DFT results

HISS gives N on O's site near the interface of amorphous HfO2 on amorphous InGaZn4O7 (4.0 Å into the amorphous InGaZn4O7 from interface 2, at a site bonded to 1 Ga + 2 Zn) (remark: one site in one model; a metastable level in HSE06; the glass itself may hold the carrier; includes a wider rearrangement of the stack; not converged with the cell's size; an unsure charge correction; the same calculation in HSE06 missed its lab check) a Fermi level above the amorphous InGaZn<sub>4</sub>O<sub>7</sub> VBM at which charge states +5 and +4 have equal formation energy of 2.74 eV.